Crystal	Space group	Case	Theory	Remark	Result
monoclinic ordered HgS₀.₄Se₀.₂Te₀.₄	C2/m	lattice parameters set to Sn₅S₂SeTe₂ values	PET-OMat-S (machine-learned potential)	-	lowest zone-centre optic mode frequency (negative when imaginary) -81.19 cm-1
hexagonal intermetallic IrCu₃	P6̄m2	-	HSE06	without LO-TO splitting	maximum zone-center phonon frequency (no LO-TO splitting) 228 cm-1
monoclinic intermetallic V₅Ni	P2/m	(001) in-plane biaxial strain of +0.5%	r2SCAN+rVV10	-	cell volume per atom 12.7 Å^3/atom
InGa3TiSb5	R3m	-	PBEsol	-	mean density of states in a window of roughly ±0.2 eV centred on E_F 0.412 states/eV per atom; spin polarization near the Fermi level 82.95 %; largest atomic spin magnetic moment 0.813 μB
orthorhombic potassium sodium gold selenide KNa₂AuSe₂	Pnnm	-	WC	doubtful: it relaxed to a cell whose proportions differ from the given one's by over 8%	cell volume per atom 25.5 Å^3/atom
trigonal HfZr₂S₂Se₄	P3m1	at 3 GPa	HSE06+D3(BJ)	-	calculated minimum direct energy gap 1.465 eV
tetragonal intermetallic BaIn₂Ga₂	I4/mmm	(110) in-plane biaxial strain of +3.6%	PBEsol+SOC	-	mean density of states in a window of roughly ±0.2 eV centred on E_F 0.324 states/eV per atom
Sr4CdCuP2As2	Pm	-	SevenNet-l3i5 (machine-learned potential)	-	formation energy per atom -0.84 eV/atom